First-principles data

Al on Ga's site next to C on O's site in beta-Ga2O3 [C2/m] was studied in PBE0 (remark: Al_Ga–C_O(+4) has rearranged away from the named sites), where its E_bind (isolated defects minus complex) for Al(Ga)^0 + C(O)^4+ -> (Al(Ga)–C(O))^4+ equals -0.19 eV.
Within r2SCAN meta-GGA, a (0 0 1)-oriented surface of ZnPdIr2Mg2Y3 [Amm2, No. 38] (2 Mg termination above Ir2Pd) is found to have a vacuum work function of 3.6 eV.